Computed values

Formula	Symmetry	Case	Method	Remark	Result
In4Al3P2As5	P1	neutral P vacancy (next to 3 Al and 1 In), 28-atom cell	HSE06	doubtful: the run may have ended in a false, metastable or unconverged electronic or spin state	calculated width of the largest electronic gap close to E$_F$ 0.622 eV; calculated energy gap between occupied and unoccupied states 0.000 eV; cell spin magnetic moment 0.000 μ_B; largest single-site spin moment (m$_{max}$) 0.000 μ_B
CuO (cupric oxide)	I4/m	Al at the Cu position, 1/16 substitution	r2SCAN	-	near-Fermi-level density of states (DOS, window half-width ≈ 0.4 eV) 0.553 states/eV per atom
α′-Ag$_3$In(111) surface	Pm$\bar{3}$m	4.8 Å thick	sX-LDA	doubtful: it includes the strain energy of another functional's geometry	surface energy 0.64 J m-2
Y8CGe3Te4	R-3m	neutral Te vacancy (site 2 of 2), 32-atom cell, from the pure elements	SOGGA	doubtful: it includes the strain energy of another functional's geometry	ΔE$_f$ 3.69 eV
BaMnF$_4$ (barium manganese fluoride)	Cmc2$_1$	Fe at the Mn position, 1/4 substitution	r2SCAN+rVV10	not the ground state	cell spin magnetic moment 19 μ_B; largest single-site spin moment (m$_{max}$) 4.390 μ_B
ZrTiTe4	P2/m	In substituting for Ti, 1 in 4	LDA	-	substitution energy E$_{sub}$ 2.34 eV
Sc$_2$TaNbGe$_2$(001) surface	P$\bar{4}$m2	7.4 Å thick	HSEsol	doubtful: it includes the strain energy of another functional's geometry	surface energy 1.22 J m-2
La$_2$Cu$_2$GeSn	P$\bar{6}$m2	neutral antisite Sn on the Ge sublattice, supercell size: 24 atoms, reference: pure elements	LDA	doubtful: it includes the strain energy of another functional's geometry	ΔE$_f$ -0.05 eV